DFT results

We ran r2SCAN on CaLaRhGa (Amm2) and found that its absorption of a small sphere in water (400 to 700 nm) is 19 μm²/μm³ and its absorption of a small sphere in water (700 to 1350 nm) is 6.1 μm²/μm³.

We ran r2SCAN on TmAuAl (Pnma) and found that its absorption of a small sphere in water (400 to 700 nm) is 21 μm²/μm³ and its absorption of a small sphere in water (700 to 1350 nm) is 5.7 μm²/μm³.

When La3Pd4Au2 (C2/m) is calculated with r2SCAN, the absorption of a small sphere in water (400 to 700 nm) is 15 μm²/μm³ and the absorption of a small sphere in water (700 to 1350 nm) is 7.6 μm²/μm³.

When UNbB₄ (P6/mmm) is calculated with r2SCAN, the absorption of a small sphere in water (400 to 700 nm) is 11 μm²/μm³ and the absorption of a small sphere in water (700 to 1350 nm) is 4.0 μm²/μm³.

When D024 HfPd₃ (P6₃/mmc) is calculated with r2SCAN, the absorption of a small sphere in water (400 to 700 nm) is 6.8 μm²/μm³ and the absorption of a small sphere in water (700 to 1350 nm) is 2.2 μm²/μm³.

We ran r2SCAN on Zr4Ru3Zn (Pmmm) and found that its absorption of a small sphere in water (400 to 700 nm) is 12 μm²/μm³ and its absorption of a small sphere in water (700 to 1350 nm) is 3.4 μm²/μm³.

We ran r2SCAN on Hf₂CuGe₂ (C2/m) and found that its absorption of a small sphere in water (400 to 700 nm) is 12 μm²/μm³ and its absorption of a small sphere in water (700 to 1350 nm) is 5.1 μm²/μm³.

We ran r2SCAN on YbAgGe (P6̄2m) and found that its absorption of a small sphere in water (400 to 700 nm) is 14 μm²/μm³ and its absorption of a small sphere in water (700 to 1350 nm) is 9.0 μm²/μm³.

We ran r2SCAN on ZrTiCu (P4/mmm) and found that its absorption of a small sphere in water (400 to 700 nm) is 15 μm²/μm³ and its absorption of a small sphere in water (700 to 1350 nm) is 3.8 μm²/μm³.

We ran r2SCAN on SrAuSn4 (Cmcm) and found that its absorption of a small sphere in water (400 to 700 nm) is 13 μm²/μm³ and its absorption of a small sphere in water (700 to 1350 nm) is 3.4 μm²/μm³.

We ran r2SCAN on Y₂Ru₂B₂C (C2/m) and found that its absorption of a small sphere in water (400 to 700 nm) is 13 μm²/μm³ and its absorption of a small sphere in water (700 to 1350 nm) is 6.1 μm²/μm³.

We ran r2SCAN on Hf₄C₂SbAs (P6̄m2) and found that its absorption of a small sphere in water (400 to 700 nm) is 18 μm²/μm³ and its absorption of a small sphere in water (700 to 1350 nm) is 5.3 μm²/μm³.

When Y₂NiPd (P2₁/m) is calculated with r2SCAN, the absorption of a small sphere in water (400 to 700 nm) is 19 μm²/μm³ and the absorption of a small sphere in water (700 to 1350 nm) is 5.9 μm²/μm³.

When Ta₅Nb₂W (Pbam) is calculated with r2SCAN, the absorption of a small sphere in water (400 to 700 nm) is 13 μm²/μm³ and the absorption of a small sphere in water (700 to 1350 nm) is 3.6 μm²/μm³.

When Sr₂AgZn (P2₁/m) is calculated with r2SCAN, the absorption of a small sphere in water (400 to 700 nm) is 44 μm²/μm³ and the absorption of a small sphere in water (700 to 1350 nm) is 5.4 μm²/μm³.

We ran r2SCAN on YInSn₂ (P4/mmm) and found that its absorption of a small sphere in water (400 to 700 nm) is 12 μm²/μm³ and its absorption of a small sphere in water (700 to 1350 nm) is 2.8 μm²/μm³.

When Ce₂AgO₂S₂ (P3̄m1) is calculated with r2SCAN, the absorption of a small sphere in water (400 to 700 nm) is 8.8 μm²/μm³ and the absorption of a small sphere in water (700 to 1350 nm) is 0.46 μm²/μm³.

When Zr2PtGe2 (P4/mbm) is calculated with r2SCAN, the absorption of a small sphere in water (400 to 700 nm) is 13 μm²/μm³ and the absorption of a small sphere in water (700 to 1350 nm) is 4.4 μm²/μm³.

We ran r2SCAN on Ni2IrSi (Fmmm) and found that its absorption of a small sphere in water (400 to 700 nm) is 12 μm²/μm³ and its absorption of a small sphere in water (700 to 1350 nm) is 3.8 μm²/μm³.

When Ba₂Pd₄SnSb₃ (P4̄m2) is calculated with r2SCAN, the absorption of a small sphere in water (400 to 700 nm) is 28 μm²/μm³ and the absorption of a small sphere in water (700 to 1350 nm) is 7.4 μm²/μm³.

When TaBS (R3̄m) is calculated with r2SCAN+rVV10, the absorption of a small sphere in water (400 to 700 nm) is 12 μm²/μm³ and the absorption of a small sphere in water (700 to 1350 nm) is 6.4 μm²/μm³.

We ran r2SCAN on Rh3Zn2Sn (P-3m1) and found that its absorption of a small sphere in water (400 to 700 nm) is 17 μm²/μm³ and its absorption of a small sphere in water (700 to 1350 nm) is 6.2 μm²/μm³.

We ran r2SCAN on Ru₂Ir₃ (C2/c) and found that its absorption of a small sphere in water (400 to 700 nm) is 6.4 μm²/μm³ and its absorption of a small sphere in water (700 to 1350 nm) is 3.1 μm²/μm³.

When Sc2HfB6 (P6/mmm) is calculated with r2SCAN, the absorption of a small sphere in water (400 to 700 nm) is 10 μm²/μm³ and the absorption of a small sphere in water (700 to 1350 nm) is 16 μm²/μm³.